| crystal | space group | functional | remark | calculated part of the energy gap E_g taken up by surface states [eV] | calculated extension of filled surface states into the gap from the valence band edge [eV] | calculated extension of empty surface states into the gap from the conduction band edge [eV] |
|---|---|---|---|---|---|---|
| TmAgSe2 | Pnma, no. 62 | a search for surface states (r2SCAN) | may differ on a face or cut of like energy; 4f levels left out | 0.05 | 0.05 | 0.00 |